Computed values

formula	system	functional	remark	d_min(Ti–N) [Å]	largest bonded Ti–N distance [Å]	substrate–adsorbate bond distance d(Ti–C) [Å]
bare TiN(100)	surface Ti atom (bonded to 5 N, and to C of the adsorbate; level with the adsorbate-free surface's top heavy atom; one of 2 alike) beside reacted NiCp2 (split into C5H5Ni (on N) and C5H5 (on Ti)), coverage 0.86 per nm²	r²SCAN+rVV10	other products may be lower	2.09	2.13	2.59